First-principles data

1. clean Si-Co-Si trilayer-terminated CoSi₂(111), F atom (bonded to Si of the surface) of reacted hexafluorobutadiene (split into C4F5 (on Co and Si) and F (on Si)), adsorbed at a surface density of 0.91 × 10¹⁴ per cm²: r2SCAN+rVV10 (remark: other products may be lower) adsorbate–surface F–Si bond length 1.60 Å, height z (z = 0 at the top heavy atom of the adsorbate-free surface) 1.6 Å